Simulation summary

the gas-phase dissociative ionization e⁻ + WF4Cl2 → WF3Cl2 + F⁺ + 2 e⁻ was studied in r2SCAN-D4//ωB97X-D3(BJ) (remark: not checked against measurements), where its 0 K thermochemical threshold energy equals 22.28 eV. the gas-phase dissociative ionization e⁻ + AlMe(vinyl) → AlMe + C2H3⁺ + 2 e⁻ was studied in B2GP-PLYP-D3(BJ)//ωB97X-D3(BJ) (remark: not checked against measurements), where its 0 K thermochemical threshold energy equals 10.86 eV. dissociative ionization of gaseous Ta(NH2)4 to Ta(NH2)3⁺ + NH2 + 2e⁻ by electron impact was studied in PBE0-D3(BJ)//ωB97X-D3(BJ) (remark: not checked against measurements), where its 0 K thermochemical threshold energy equals 9.43 eV. the gas-phase dissociative ionization e⁻ + Al(iBu)2 → Al(iBu) + iBu⁺ (rearranged) + 2 e⁻ was studied in CCSD(T)//ωB97X-D3(BJ) (remark: not checked against measurements), where its 0 K thermochemical threshold energy equals 8.35 eV. Within r2SCAN-D4//ωB97X-D3(BJ), the gas-phase DEA reaction PO2Cl + e⁻ → PO2 + Cl⁻ (remark: not checked against measurements) is found to have a 0 K thermochemical threshold energy of -0.14 eV. Within ωB97M-V//ωB97X-D3(BJ), the gas-phase EI fragmentation pathway SbI2 + e⁻ → SbI + I⁺ + 2e⁻ (remark: not checked against measurements) is found to have a 0 K thermochemical threshold energy of 12.26 eV. Within B2GP-PLYP-D3(BJ)//ωB97X-D3(BJ), the gas-phase dissociative electron attachment e⁻ + AsH2(NHMe) → AsH(NHMe)⁻ + H (remark: not checked against measurements) is found to have a 0 K thermochemical threshold energy of 2.02 eV. Within CCSD(T)//ωB97X-D3(BJ), dissociative ionization of gaseous SiO(OH)2 to SiO(OH)⁺ + OH + 2e⁻ by electron impact (remark: not checked against measurements) is found to have a 0 K thermochemical threshold energy of 14.52 eV. Within PBE0-D3(BJ)//ωB97X-D3(BJ), dissociative electron ionisation of isolated CF3OCF3 (products: CF3O, CF3⁺, 2 e⁻) (parent molecule: bis(trifluoromethyl) ether) is found to have a 0 K thermochemical threshold energy of 13.39 eV. the gas-phase dissociative electron attachment e⁻ + GeEt4 → GeEt3⁻ + C2H5 was studied in r2SCAN-D4//ωB97X-D3(BJ) (remark: not checked against measurements), where its 0 K thermochemical threshold energy equals 1.72 eV. the gas-phase dissociative ionization e⁻ + Ge(allyl)Cl3 → GeCl3⁺ + allyl + 2 e⁻ was studied in r2SCAN-D4//ωB97X-D3(BJ) (remark: not checked against measurements), where its 0 K thermochemical threshold energy equals 10.92 eV. the gas-phase ion-pair dissociation e⁻ + CF2ClBr → CF2Cl⁺ + Br⁻ + e⁻ was studied in PBE0-D3(BJ)//ωB97X-D3(BJ) (remark: not checked against measurements), where its 0 K thermochemical threshold energy equals 7.96 eV. Within B2GP-PLYP-D3(BJ)//ωB97X-D3(BJ), the gas-phase ion-pair dissociation e⁻ + WHF → WF⁺ + H⁻ + e⁻ (remark: not checked against measurements) is found to have a 0 K thermochemical threshold energy of 10.49 eV. the gas-phase dissociative electron attachment e⁻ + BCl(NMe2)2 → BCl(NMe2)⁻ + NMe2 was studied in ωB97M-V//ωB97X-D3(BJ) (remark: not checked against measurements), where its 0 K thermochemical threshold energy equals 4.18 eV. the gas-phase dissociative ionization e⁻ + HfI(NMe2) → HfI⁺ + NMe2 + 2 e⁻ was studied in CCSD(T)//ωB97X-D3(BJ) (remark: not checked against measurements), where its 0 K thermochemical threshold energy equals 11.13 eV. Within r2SCAN-D4//ωB97X-D3(BJ), the gas-phase dissociative ionization e⁻ + Si(SiMe3)F3 → Si(SiMe3)F2 + F⁺ + 2 e⁻ (remark: not checked against measurements) is found to have a 0 K thermochemical threshold energy of 24.22 eV. the gas-phase dissociative ionization e⁻ + MoCl2(OEt) → MoCl(OEt)⁺ + Cl + 2 e⁻ was studied in B2GP-PLYP-D3(BJ)//ωB97X-D3(BJ) (remark: not checked against measurements), where its 0 K thermochemical threshold energy equals 11.44 eV. Within r2SCAN-D4//ωB97X-D3(BJ), the gas-phase dissociative electron attachment e⁻ + Mg(NH2)(NEt2) → Mg(NEt2) + NH2⁻ (remark: not checked against measurements) is found to have a 0 K thermochemical threshold energy of 2.85 eV. Within B2GP-PLYP-D3(BJ)//ωB97X-D3(BJ), the gas-phase dissociative electron attachment e⁻ + SnHEt3 → SnHEt2 + C2H5⁻ (remark: not checked against measurements) is found to have a 0 K thermochemical threshold energy of 3.06 eV. the gas-phase dissociative ionization e⁻ + EtPO3H2 → CH3CH2PO2OH⁺ (rearranged) + H + 2 e⁻ (parent molecule: ethylphosphonic acid) was studied in ωB97M-V//ωB97X-D3(BJ) (remark: not checked against measurements), where its 0 K thermochemical threshold energy equals 12.19 eV. Within B2GP-PLYP-D3(BJ)//ωB97X-D3(BJ), the gas-phase dissociative ionization e⁻ + (CH2SiCl2)2 → C2H4Cl3Si2⁺ (SMILES Cl[Si]1C[Si](Cl)(Cl)C1) (rearranged) + Cl + 2 e⁻ (parent molecule: 1,1,3,3-tetrachloro-1,3-disilacyclobutane) (remark: not checked against measurements) is found to have a 0 K thermochemical threshold energy of 11.88 eV. the gas-phase electron-impact dissociative ionization e + ScF2 → ScF⁺ + F + 2e was studied in PBE0-D3(BJ)//ωB97X-D3(BJ) (remark: not checked against measurements), where its 0 K thermochemical threshold energy equals 12.86 eV. Within r2SCAN-D4//ωB97X-D3(BJ), the gas-phase EI fragmentation pathway C2F3I + e⁻ → CFICF + F⁺ + 2e⁻ (parent molecule: trifluoroiodoethylene) is found to have a 0 K thermochemical threshold energy of 22.76 eV. the MoCl(CO)3⁻ + CO⁺ ion-pair channel of gas-phase MoCl(CO)4 under electron impact was studied in PBE0-D3(BJ)//ωB97X-D3(BJ) (remark: not checked against measurements), where its 0 K thermochemical threshold energy equals 11.66 eV. the gas-phase DEA reaction AlH2(CF3) + e⁻ → AlH(CF3) + H⁻ was studied in ωB97M-V//ωB97X-D3(BJ) (remark: not checked against measurements), where its 0 K thermochemical threshold energy equals 2.87 eV. the gas-phase dissociative ionization e⁻ + Ga(MeCp)Me2 → Ga(MeCp)Me⁺ + CH3 + 2 e⁻ was studied in B2GP-PLYP-D3(BJ)//ωB97X-D3(BJ) (remark: not checked against measurements), where its 0 K thermochemical threshold energy equals 8.33 eV. the gas-phase dissociative electron attachment e⁻ + SiMe(SiH3) → Si(SiH3) + CH3⁻ was studied in CCSD(T)//ωB97X-D3(BJ) (remark: not checked against measurements), where its 0 K thermochemical threshold energy equals 2.97 eV. the gas-phase DEA reaction ZnHI + e⁻ → ZnH + I⁻ was studied in r2SCAN-D4//ωB97X-D3(BJ) (remark: not checked against measurements), where its 0 K thermochemical threshold energy equals 0.39 eV. the gas-phase electron-impact dissociative ionization e + POCl → PO⁺ + Cl + 2e was studied in CCSD(T)//ωB97X-D3(BJ) (remark: not checked against measurements), where its 0 K thermochemical threshold energy equals 12.05 eV. Within CCSD(T)//ωB97X-D3(BJ), the gas-phase EI fragmentation pathway RhI(CO)3 + e⁻ → Rh(CO)3 + I⁺ + 2e⁻ (remark: not checked against measurements; includes a large, rough spin-orbit shift) is found to have a 0 K thermochemical threshold energy of 13.01 eV. the gas-phase dissociative electron attachment e⁻ + MeSO3H → CH3SO2⁻ + OH (parent molecule: methanesulfonic acid) was studied in PBE0-D3(BJ)//ωB97X-D3(BJ) (remark: not checked against measurements), where its 0 K thermochemical threshold energy equals 1.36 eV. Within ωB97M-V//ωB97X-D3(BJ), dissociative electron ionisation of isolated InCl2(PH3) (products: InCl2, PH3⁺, 2 e⁻) (remark: not checked against measurements) is found to have a 0 K thermochemical threshold energy of 10.27 eV.